DFT results

Calculations on a neutral Na-on-Cr antisite in NaCrN2 [I-42d] (32-atom cell, from the pure elements) with WC (remark: doubtful: it includes the strain energy of another functional's geometry) yield an E_f of 1.93 eV.